Compound; Case; Functional; Hirshfeld charge on the Fe atom [e]; Hirshfeld charge on the cyclopentadienyl ligand [e]; Hirshfeld charge on the methyl ligand [e]; Least positive Hirshfeld charge on one carbonyl ligand [e]; Most positive Hirshfeld charge on one carbonyl ligand [e]; Hirshfeld spin population on the Fe atom
gaseous FeCpMe(CO)2⁺; doublet, cation of: dicarbonyl(cyclopentadienyl)(methyl)iron; ωB97X-D3(BJ); 0.17; 0.44; 0.00; 0.18; 0.20; 1.03